When MoCrCoIr [Pmmm] is calculated with r2SCAN, the colour CIELAB (L*) is 85, the colour CIELAB (a*) is -1, the colour CIELAB (b*) is 0.00 and the colour CIELAB (C*) is 1.

We ran r2SCAN on B2 RhTi (remark: elastically unstable) and found that its elastic constant (C11) is 144 GPa, its elastic constant (C12) is 234 GPa and its elastic constant (C44) is 58.7 GPa.

We ran r2SCAN on PtAuSn2 [Pmmn] and found that its formation energy is -0.3 eV/atom.

We ran HSE06 on Ba8Mn8O23 (barium manganese oxide) [Amm2, No. 38] and found that its sizes of the largest moments within atomic spheres (Mn) is 3.17 μB.